Computed values

pristine Mo(110) compared to a-HfO2 with a surface OH density of 6.7 per nm², initial uptake of MoCl5 after the inhibitor pyridine (100 Pa; a layer with a one-molecule gap in each cell wherever it stays), precursor partial pressure 10 Pa by transition-state theory on r2SCAN+rVV10 (no better than guessing on published processes) (remark: this method missed its lab check on sticking probabilities; first steps on ideal surfaces, not a film's selectivity; one patch of a glass that a learned potential made; this approach missed its lab check on selectivity; uptake on HfO2 may be too high; uptake on Mo(110) may be too high) => lg of the substrate-to-substrate uptake rate ratio, Mo(110) divided by HfO2, T = 250 °C 0.0, lg of the substrate-to-substrate uptake rate ratio, Mo(110) divided by HfO2, T = 400 °C 0.0, lg of the substrate-to-substrate uptake rate ratio, Mo(110) divided by HfO2, T = 550 °C 0.0